Cs2H6NaSc, (110) surface slab, slab thickness of about 9 Å; r²SCAN; electron affinity χ: 2.12 eV
Cs2Se4Sn2Sr (C2/m); HSE06; CBM effective mass: 0.35 m0
Ba6NPd (C2/m); r2SCAN+rVV10 (remark: doubtful: it includes the strain energy of another functional's geometry); formation enthalpy: -0.34 eV per atom
alpha-Cl2Mg (R-3m), 2D sheet, 4 layers thick; HLE16; CBM effective mass: 0.52 m0
In2GaSb3 (C2/m); r²SCAN (remark: doubtful: it relaxed to a cell whose proportions differ from the given one's by over 8%); bulk modulus K: 41 GPa
SrYSe2F (P4/nmm), (101) surface, 7.8 Å film; HSE06; calculated energy band gap: 2.17 eV
TiAu3Zn2 (P4/mmm), (110) surface, 4.3 Å film; HSE06 (remark: doubtful: it includes the strain energy of another functional's geometry); specific surface energy: 1.04 J m⁻²
CdPb3S5Sn (Cm), neutral H in an interstitial position, 30 atoms per supercell, pure elements as reference; PET-MAD-S 1.6 (machine-learned potential); ΔE_f: 1.03 eV